DFT results

Task: estimate the rev-vdW-DF2//r2SCAN+rVV10 result for the reaction OH* + BuSH → SBu* + H2O (BuSH = butanethiol) on a-HfO₂ (6.7 OH/nm²) (surface cell area 1.19 nm²) (remark: r2SCAN+rVV10 missed its lab check on barriers; one patch of a glass that a learned potential made).
Answer: activation barrier relative to the adsorbed state 0.59 eV and saddle-point energy relative to the isolated reactants -0.36 eV

Q: What does rev-vdW-DF2//r2SCAN+rVV10 give for the reaction [C3H4F3S]* + MoCl5 → Cl* + [C3H4F3S]MoCl4 at a full inhibitor layer of CF3C2H4SH (bound by CF3C2H4SH → C3H4SF3* + ½ H2; 5.6 per nm²), less one molecule per cell, on bare TiN(100) (1.78 nm² cell) (remark: not checked against measurements; other bonds change too)?
A: The reaction energy including product desorption, relative to the separated reactants is -0.20 eV.